1. cubic Hf4BN3 (Pm-3m): DFT (r2SCAN) mass density 13.15 g/cm³, signed distance to the hull of all other phases (positive above) 0 meV atom⁻¹, energy of cohesion 7.42 eV/atom, electronic DOS g(EF) 0.26 per eV per atom
2. Zr3BeB5 (P-6m2): DFT (r2SCAN) mass density 5.80 g/cm³, signed distance to the hull of all other phases (positive above) 42 meV atom⁻¹, energy of cohesion 6.66 eV/atom, electronic DOS g(EF) 0.22 per eV per atom
3. tetragonal Li5GaN4 (I-4m2): DFT (r2SCAN) mass density 2.76 g/cm³, signed distance to the hull of all other phases (positive above) 85 meV atom⁻¹, energy of cohesion 3.46 eV/atom
4. tetragonal Pb4Lu2O7 (I4), no spin: DFT (r2SCAN) mass density 8.48 g/cm³, energy of cohesion 5.26 eV/atom
5. hexagonal Li5Ge3 (P63/mcm): DFT (r2SCAN) mass density 3.18 g/cm³, signed distance to the hull of all other phases (positive above) 123 meV atom⁻¹, energy of cohesion 2.68 eV/atom, electronic DOS g(EF) 0.32 per eV per atom
6. tetragonal LiRhO2 (I41/amd): DFT (r2SCAN) mass density 6.19 g/cm³, signed distance to the hull of all other phases (positive above) 106 meV atom⁻¹, energy of cohesion 4.49 eV/atom, electronic DOS g(EF) 0.20 per eV per atom
7. La4PtCTe2 (R-3m): DFT (r2SCAN) mass density 7.26 g/cm³, signed distance to the hull of all other phases (positive above) 88 meV atom⁻¹, energy of cohesion 5.44 eV/atom, electronic DOS g(EF) 0.19 per eV per atom
8. rhombohedral RbTaO3 (rubidium tantalate) (R3m): DFT (r2SCAN) mass density 7.87 g/cm³, signed distance to the hull of all other phases (positive above) 21 meV atom⁻¹, energy of cohesion 6.28 eV/atom
9. tetragonal ZrHgTl6 (P4mm): DFT (r2SCAN) mass density 11.48 g/cm³, signed distance to the hull of all other phases (positive above) 60 meV atom⁻¹, energy of cohesion 2.33 eV/atom, electronic DOS g(EF) 0.57 per eV per atom
10. trigonal Fr2CsH3 (P-3m1): DFT (r2SCAN) mass density 4.77 g/cm³, signed distance to the hull of all other phases (positive above) 0 meV atom⁻¹
11. rhombohedral SbSiSe3 (R-3): r2SCAN+rVV10 mass density 4.86 g/cm³, signed distance to the hull of all other phases (positive above) 24 meV atom⁻¹, energy of cohesion 3.52 eV/atom
12. tetragonal YTe2 (P4/nmm): r2SCAN+rVV10 mass density 6.59 g/cm³, energy of cohesion 4.49 eV/atom, electronic DOS g(EF) 0.16 per eV per atom
13. orthorhombic PbIn2Te3 (Immm): r2SCAN+rVV10 mass density 7.24 g/cm³, signed distance to the hull of all other phases (positive above) 62 meV atom⁻¹, energy of cohesion 3.02 eV/atom, electronic DOS g(EF) 0.49 per eV per atom
14. tetragonal InGa3As4 (I-42m): DFT (r2SCAN) mass density 5.38 g/cm³, signed distance to the hull of all other phases (positive above) 12 meV atom⁻¹, energy of cohesion 3.23 eV/atom
15. trigonal Zr2MoC3 (P-3m1): DFT (r2SCAN) mass density 7.24 g/cm³, signed distance to the hull of all other phases (positive above) 74 meV atom⁻¹, energy of cohesion 7.29 eV/atom, electronic DOS g(EF) 0.24 per eV per atom
16. tetragonal Ca2AgNi2V3O12 (I41/acd): r2SCAN+U mass density 4.54 g/cm³, signed distance to the hull of all other phases (positive above) -16 meV atom⁻¹
17. Al4GeC4 (P63mc): DFT (r2SCAN) mass density 3.61 g/cm³, signed distance to the hull of all other phases (positive above) 233 meV atom⁻¹, energy of cohesion 5.35 eV/atom
18. Ba4Sr3LaPt2 (C2): DFT (r2SCAN) mass density 4.60 g/cm³, energy of cohesion 3.34 eV/atom
19. rhombohedral LuBiO2 (R-3m): DFT (r2SCAN) mass density 9.86 g/cm³, signed distance to the hull of all other phases (positive above) 114 meV atom⁻¹, energy of cohesion 5.64 eV/atom, electronic DOS g(EF) 0.11 per eV per atom
20. trigonal Ti2NbC3 (P-3m1): DFT (r2SCAN) mass density 5.91 g/cm³, signed distance to the hull of all other phases (positive above) 10 meV atom⁻¹, energy of cohesion 7.33 eV/atom, electronic DOS g(EF) 0.25 per eV per atom
21. NaSH (P4/nmm): vdW-DF-cx mass density 1.55 g/cm³, signed distance to the hull of all other phases (positive above) 44 meV atom⁻¹ [measured: NaSH (R-3m): density = 1.79 g/cm³ (298 K)]
22. orthorhombic TiRuO4 (Cmmm): SCAN mass density 5.61 g/cm³
23. cubic ScPtAs (F-43m): DFT (r2SCAN) mass density 9.06 g/cm³, signed distance to the hull of all other phases (positive above) 9 meV atom⁻¹, electronic DOS g(EF) 0.00 per eV per atom
24. tetragonal BaLa2MnTeS4 (I4/mcm): DFT (r2SCAN) mass density 5.02 g/cm³, signed distance to the hull of all other phases (positive above) 78 meV atom⁻¹, energy of cohesion 5.07 eV/atom